Simulation summary

## cubic SiC (silicon carbide) (F-43m, No. 216), B solute atom at an Si lattice site, coherent TB on (111),, rotational twin, charge state -1
PBEsol on r²SCAN geometries results
remark: not checked against measurements
dopant segregation energy at the site closest to the fault plane, taken from the side of the polar fault with the lower dopant energy, negative values meaning segregation is favored: 0.018 eV
dopant segregation energy at the most favorable site near the fault, taken from the side of the polar fault with the lower dopant energy, negative values meaning segregation is favored: 0.002 eV

## hydroxylated monoclinic ZrO2(-111), with 4.5 bridging OH per nm², surface Zr atom (bonded to 7 O; 1.6 Å below the adsorbate-free surface's top heavy atom) beside reacted H2O2 (split into HO2 (on Zr) and H (on O)), coverage 0.75 per nm²
r²SCAN ΔSCF on r²SCAN+rVV10 geometries results
remark: its lab check passed, but had no case like this; other products may be lower; less sure for a transition metal in a compound
XPS chemical shift of Zr 3d5/2 from the substrate component: -0.19 eV
Zr 3d5/2 initial-state shift vs. the substrate line: -0.32 eV
Zr 3d5/2 XPS shift due to final-state effects, measured from the substrate's own peak: 0.13 eV

## H/Si(001)-(2×1), H-covered everywhere but the reaction site, reaction Si3H8(g) → Si2H5* + SiH3* (dissociative adsorption) at the two atoms of one dimer (bare Ge and bare Ge), A = 2.36 nm² per surface cell
RPBE//r²SCAN+rVV10 results
remark: r2SCAN+rVV10 missed its lab check on barriers
activation barrier from the adsorbed state: 0.79 eV
E_TS relative to separated reactants: 1.00 eV
E_a,rev: 2.25 eV
ΔE‡_overall, largest rise from any state to a subsequent one: 1.00 eV

## Ni dissolved interstitially in amorphous silicon nitride SiN:H with 20% H, in the -1 charge state, mean over the most stable site of each cell
DFT-r2SCAN results
remark: the glass is a bond-switching model; the guest binds to a flaw of the glass in some cells
q_Bader(Ni): 0.26 e
total magnetic moment: 1 Bohr magnetons

## glassy AlN, reaction Al-N + HF → Al-F + H-N of one molecule with one Al-N bond, at one representative 1.86 Å Al–N bond, attacked Al coordinated by 4 N, leaving N by 4 Al at 84°, 112° and 136° to that bond
r²SCAN+rVV10 results
remark: this method missed its lab check on reaction energies; a learned potential made the glass; other bonds change too; the search is unsure in glasses with a metal; the molecule falls apart with no barrier; the attacked bond doesn't fully break
reaction energy ΔE referenced to the isolated molecule and the bare glass, negative if favorable: -0.05 eV

## isolated Hf atom on substrate-free 1T-ZrS2 single layer with a cross-layer S vacancy pair on nearest-neighbour top and bottom sites, in its adsorbed configuration
r²SCAN+rVV10 results
q_Bader(Hf): 1.24 e
Hirshfeld atomic spin moment, Hf: 0.09 Bohr magnetons
total magnetic moment: 2 Bohr magnetons
minimum Hf–S distance: 2.38 Å
minimum Hf–Zr distance: 3.01 Å

## non-crystalline In–Ga–Zn oxide with [In]:[Ga]:[Zn] = 3:1:2, O atom (bonded to 2 In, 1 Ga and 1 Zn; 3.53 Å from the defect) at interstitial H (charge +1; as a hydroxyl; nearest metals Zn at 2.3 Å, Ga at 2.4 Å, Zn at 2.7 Å, In at 2.8 Å and Ga at 2.9 Å)
HSE06 on r²SCAN geometries results
remark: such values missed their lab check; a learned potential made the glass
¹⁷O NMR quadrupolar coupling parameter C_Q: 2.09 MHz

## amorphous Si3N4 with 4.3 NH2 and 4.3 NH per nm², band of the symmetric N-H stretch of weakly hydrogen-bonded NH2 bonded to Si (one mode per cell), 1.2 nm² cell
r²SCAN+rVV10 results
remark: such values missed their lab check in r2SCAN+rVV10; one small patch, and a learned potential made the glass
band position (harmonic approximation): 3444 cm⁻¹
vibrational wavenumber in the harmonic approximation with hydrogen exchanged for deuterium: 2492 cm⁻¹

## cubic Cu4MgY (F-43m, No. 216), monocrystalline, zero surface specularity, mean over crystallographic orientations
r²SCAN + a Boltzmann size-effect model results
remark: not checked against measurements; its bulk resistivity comes from a calculation that missed its lab check
electrical resistivity as a 5 nm thin film at 295 K: 26.3 μΩ cm
electrical resistivity as a 10 nm thin film at 295 K: 19.9 μΩ cm
electrical resistivity as a 20 nm thin film at 295 K: 16.5 μΩ cm
electrical resistivity as a 50 nm thin film at 295 K: 14.5 μΩ cm

## underdense amorphous InGaZnO4 of density 5.24 g/cm³, In atom (neighbours O at 2.04, 2.17, 2.20 and 2.42 Å; H at 1.79 Å; nearest metal Zn at 3.03 Å; 1.79 Å from the defect) at interstitial H (charge -1; as H on metal; nearest metals In at 1.8 Å, In at 2.8 Å, Ga at 3.0 Å, Zn at 3.2 Å and In at 3.3 Å)
HSE06 ΔSCF on r²SCAN geometries results
remark: not checked against measurements; a learned potential made the glass; usually not the lowest form at this charge; includes a lasting rearrangement of the glass; without the cell's charged background, about 0.2 eV higher per unit of positive charge
XPS chemical shift ΔE_b of the In 3d level relative to its mean in the defect-free film: -0.39 eV

## MgCl2 bulk phase (R-3m), etch reaction MgCl2(s) + 2 Hhfac(g) → Mg(hfac)2(g) + 2 HCl(g)
ωB97M-V//r²SCAN+rVV10 results
remark: only r2SCAN+rVV10 has a lab check's verdict
overall ΔE per removed atom: 1.24 eV

## tetragonal MoSi2 (molybdenum disilicide) (I4/mmm, No. 139), C11b, [100](010) shear, all other σ_ij = 0
DFT-PBEsol results
true shear stress τ at γ = 1.4%: 2.82 GPa
true shear stress τ at γ = 3.5%: 7.01 GPa
true shear stress τ at γ = 7%: 13.8 GPa
true shear stress τ at γ = 10.5%: 20.0 GPa
true shear stress τ at γ = 14%: 25.3 GPa

## β-gallium(III) oxide, scandium atom occupying a gallium lattice site (Sc_Ga), Ga(oct) site, charge state 0, [defect] = 1 × 10²⁰ cm⁻³, axes labelled so that b < c < a
r²SCAN + T-matrix and Boltzmann transport results
remark: this method missed its lab check
κ_L along a at 300 K: 14.0 W/m-K
lattice thermal conductivity along the b axis at 300 K: 22.6 W/m-K
lattice thermal conductivity κ_L along c* at 300 K: 18.0 W/m-K

## Co-substituted m-phase ZrO2 (P21/c) with a Co cation fraction of 6.25% and a compensating O-vacancy fraction of 3.12%, fully relaxed, single Zr30Co2O62 SQS
DFT-r2SCAN results
remark: not checked against measurements
mean high-frequency relative permittivity: 4.82

## gas-phase oxidative addition Rh(MeCp) + SiH2Cl2 → Rh(SiH2Cl)(MeCp)Cl
r²SCAN-D4//ωB97X-D3(BJ) results
remark: the same calculation in ωB97M-V missed its lab check on activation energies
enthalpy of the singlet transition state for step 2 of 2 relative to the separated reactants at 298 K: -164.4 kJ/mol

## rearranged form of bare C54-TiSi2(001), after adsorbing 0.6 H per nm², surface area of 1.57 nm² per cell
r²SCAN+rVV10 results
mean Bader charge (added H bonded to 1 Si and 1 Ti): -0.70 e
mean H-Ti bond length (added H bonded to 1 Si and 1 Ti): 2.113 Å
mean H-Si bond length (added H bonded to 1 Si and 1 Ti): 1.563 Å